r²SCAN run on SrAl2GeO6 (space group #15), at a temperature of 300 K finished: lattice thermal conductivity = 2.9 W m-1 K-1, lattice thermal conductivity κ_l in the absence of isotopic disorder = 2.9 W m-1 K-1, lattice thermal conductivity κ_L for 100 nm grains = 2.4 W m-1 K-1, phonon thermal diffusivity = 1.4 mm²/s, isochoric heat capacity Cv = 2.09 MJ/(m³ K), heat-capacity-weighted phonon–phonon linewidth in per cent of frequency = 3.0
r²SCAN run on alpha-cristobalite GeO2, at a temperature of 600 K finished: lattice thermal conductivity along the a axis = 2.4 W m-1 K-1, lattice thermal conductivity along the b axis = 2.4 W m-1 K-1, κ_L along c = 3.7 W m-1 K-1
r²SCAN run on ZrOSe (space group #198), at a temperature of 300 K finished: lattice thermal conductivity = 8.1 W m-1 K-1, lattice thermal conductivity κ_l in the absence of isotopic disorder = 8.4 W m-1 K-1, lattice thermal conductivity κ_L for 100 nm grains = 5.0 W m-1 K-1, phonon thermal diffusivity = 3.8 mm²/s, isochoric heat capacity Cv = 2.15 MJ/(m³ K), heat-capacity-weighted phonon–phonon linewidth in per cent of frequency = 0.65
r²SCAN+rVV10 run on BaLaAgS3 (space group #62), at a temperature of 300 K finished: lattice thermal conductivity = 1.7 W m-1 K-1, lattice thermal conductivity κ_l in the absence of isotopic disorder = 1.7 W m-1 K-1, lattice thermal conductivity κ_L for 100 nm grains = 1.3 W m-1 K-1, phonon thermal diffusivity = 1.1 mm²/s, isochoric heat capacity Cv = 1.51 MJ/(m³ K), heat-capacity-weighted phonon–phonon linewidth in per cent of frequency = 2.1
r²SCAN+rVV10 run on Ag2Ga2Te3Se (space group C2), at 300 K finished: lattice thermal conductivity along the a axis = 1.0 W m-1 K-1, lattice thermal conductivity along the b axis = 1.1 W m-1 K-1, κ_L along c = 1.1 W m-1 K-1
r²SCAN+rVV10 run on Ba2BiInS5 (space group #36), at a temperature of 300 K finished: lattice thermal conductivity = 1.7 W m-1 K-1, lattice thermal conductivity κ_l in the absence of isotopic disorder = 1.7 W m-1 K-1, lattice thermal conductivity κ_L for 100 nm grains = 1.2 W m-1 K-1, phonon thermal diffusivity = 1.2 mm²/s, isochoric heat capacity Cv = 1.44 MJ/(m³ K), heat-capacity-weighted phonon–phonon linewidth in per cent of frequency = 2.8
r²SCAN+U run on MnSnO3 (space group #161), at a temperature of 600 K finished: lattice thermal conductivity along the a axis = 5.2 W m-1 K-1, lattice thermal conductivity along the b axis = 5.2 W m-1 K-1, κ_L along c = 5.3 W m-1 K-1
r²SCAN+U run on Sr6FeIr2O12 (space group C2/m), at 300 K (remark: metallic, and in good metals electrons carry most of the heat; the lattice part leaves out scattering by electrons, so may be too high) finished: lattice thermal conductivity = 2.8 W m-1 K-1, lattice thermal conductivity κ_l in the absence of isotopic disorder = 2.8 W m-1 K-1, lattice thermal conductivity κ_L for 100 nm grains = 2.2 W m-1 K-1, phonon thermal diffusivity = 1.1 mm²/s, isochoric heat capacity Cv = 2.51 MJ/(m³ K), heat-capacity-weighted phonon–phonon linewidth in per cent of frequency = 3.6
r²SCAN run on Y2IrO6 (space group #14), at a temperature of 600 K finished: lattice thermal conductivity = 2.0 W m-1 K-1, lattice thermal conductivity κ_l in the absence of isotopic disorder = 2.0 W m-1 K-1, lattice thermal conductivity κ_L for 100 nm grains = 1.7 W m-1 K-1, phonon thermal diffusivity = 0.69 mm²/s, isochoric heat capacity Cv = 2.96 MJ/(m³ K), heat-capacity-weighted phonon–phonon linewidth in per cent of frequency = 5.8
r²SCAN+rVV10 run on Sr3Ga2Sb4 (space group #15), at a temperature of 300 K finished: lattice thermal conductivity = 1.3 W m-1 K-1, lattice thermal conductivity κ_l in the absence of isotopic disorder = 1.3 W m-1 K-1, lattice thermal conductivity κ_L for 100 nm grains = 0.98 W m-1 K-1, phonon thermal diffusivity = 1.0 mm²/s, isochoric heat capacity Cv = 1.25 MJ/(m³ K), heat-capacity-weighted phonon–phonon linewidth in per cent of frequency = 1.9
r²SCAN run on CaB2S4 (space group #66), at a temperature of 300 K finished: lattice thermal conductivity along the a axis = 18 W m-1 K-1, lattice thermal conductivity along the b axis = 4.5 W m-1 K-1, κ_L along c = 4.1 W m-1 K-1
r²SCAN run on Ba3Fe2O5Te (space group #123), at a temperature of 300 K finished: lattice thermal conductivity = 2.7 W m-1 K-1, lattice thermal conductivity κ_l in the absence of isotopic disorder = 2.7 W m-1 K-1, lattice thermal conductivity κ_L for 100 nm grains = 2.2 W m-1 K-1, phonon thermal diffusivity = 1.3 mm²/s, isochoric heat capacity Cv = 2.04 MJ/(m³ K), heat-capacity-weighted phonon–phonon linewidth in per cent of frequency = 6.6
r²SCAN+rVV10 run on BiIn2Se4I (space group #62), at a temperature of 300 K finished: lattice thermal conductivity along the b axis = 1.3 W m-1 K-1
r²SCAN run on P2Te2O9 (space group Cc), at 600 K finished: lattice thermal conductivity along the a axis = 1.7 W m-1 K-1, lattice thermal conductivity along the b axis = 1.3 W m-1 K-1, κ_L along c = 1.3 W m-1 K-1
r²SCAN run on G-type La2Si2O7, at a temperature of 600 K finished: lattice thermal conductivity along the a axis = 0.99 W m-1 K-1, lattice thermal conductivity along the b axis = 1.1 W m-1 K-1, κ_L along c = 1.2 W m-1 K-1
r²SCAN run on MgZrO3 (space group #161), at a temperature of 300 K finished: lattice thermal conductivity = 11 W m-1 K-1, lattice thermal conductivity κ_l in the absence of isotopic disorder = 11 W m-1 K-1, lattice thermal conductivity κ_L for 100 nm grains = 6.3 W m-1 K-1, phonon thermal diffusivity = 3.9 mm²/s, isochoric heat capacity Cv = 2.74 MJ/(m³ K), heat-capacity-weighted phonon–phonon linewidth in per cent of frequency = 1.5